DFT results

monoclinic Al<sub>2</sub>Y<sub>8</sub>Zn (C2/m) by DFT-r2SCAN → volume 28.0 Å³/atom
triclinic CuO<sub>8</sub>W<sub>2</sub>Zn (P1) by r²SCAN+U → volume 11.1 Å³/atom
monoclinic InPt<sub>3</sub>Sr<sub>3</sub> (C2/m) by DFT-r2SCAN → volume 26.2 Å³/atom
monoclinic FeMg<sub>2</sub>O<sub>3</sub> (Cm) by r²SCAN+U → volume 9.6 Å³/atom